DFT results

Formula	Symmetry	System	Method	Energy relative to the unstrained cell [meV/atom]	Uniaxial stress, positive in tension [GPa]
GeSi4	R3m	-1.5% uniaxial strain along [11-20]	CHGNet 0.3.0 (machine-learned potential)	1.056	-1.159